Calculated properties

Q: What does r²SCAN+rVV10 give for MgAg2SnS4 (P-42m)?
A: The volume is 23.5 Å³/atom.